Computed values

WC (P-6m2), Ar interstitial (Ar_i), Ar displaces one C atom and takes its lattice site, in equilibrium with Ar at 1 bar, neglecting compound formation / PBEsol on rescaled r²SCAN geometries (remark: not checked against measurements; the small cell strains the interstitial, raising its energy) / log10 of the solubility in Ar atoms per host atom (100 °C) -218.5 / log10 of the solubility in Ar atoms per host atom (400 °C) -124.3 / log10 of the solubility in Ar atoms per host atom (800 °C) -80.6
Ru2Al3 (I4/mmm), interstitial Ar, under 1 bar of Ar, if no compound forms / RPBE on rescaled r²SCAN geometries (remark: not checked against measurements; the small cell strains the interstitial, raising its energy) / log10 of the solubility in Ar atoms per host atom (100 °C) -157.2 / log10 of the solubility in Ar atoms per host atom (400 °C) -90.4 / log10 of the solubility in Ar atoms per host atom (800 °C) -59.4